Simulation summary

Compound; System; Theory; Calculated electronic gap of the thin slab model with its surface states prior to the reaction step [eV]; E_HOMO (slab, vs. vacuum, before reaction) [eV]; Vacuum-aligned lowest empty level of the slab before the surface reaction [eV]; Calculated thin-slab band gap including surface states at the transition state [eV]; Calculated thin-slab band gap including surface states after the reaction and removal of any gaseous product [eV]; Post-reaction HOMO level of the slab relative to E_vac (any gaseous by-product removed) [eV]
α-cristobalite SiO2(101) with 4.9 single silanols per nm²; "reaction Si-O-H* + Ti(OMe)4 → Si-O-Ti(OMe)3* + MeOH (next cycle's ligand exchange; following O-H* + SiCl4 → O-SiCl3* + HCl and then O-SiCl3* + H2O → O-SiCl2(OH)* + HCl and then O-SiCl2(OH)* + H2O → O-SiCl(OH)2* + HCl and then O-SiCl(OH)2* + H2O → O-Si(OH)3* + HCl; the grafted Si is bonded to one O of the surface), 1.63 nm² cell"; HSE06-D3(BJ)//r2SCAN+rVV10; 7.65; -8.90; -1.25; 5.62; 5.75; -7.81